Simulation summary

crystal  case  theory  remark  energy change from the stoichiometric interface (relative to F2 at 0 K, uncorrected) [eV per F added]
a shorted capacitor of polar (Pca21) ZrO2 (001) between W(110) electrodes  8 cation planes thick, bcc W strained to fit the film, abrupt single-domain model, polarization counted from cubic fluorite, with 1/2 F added for each outermost cation at its top interface, polarized toward the top interface  LDA on r2SCAN+rVV10 geometries  not checked against measurements; includes any change in the interface's reconstruction  -4.20